Computed values

BiCdO$_2$Br (space group P2$_1$/m)
functional: r2SCAN+rVV10
mean Bader charge (Bi): 1.84 e
mean Bader charge (Cd): 1.26 e
mean Bader charge (O): -1.23 e
mean Bader charge (Br): -0.65 e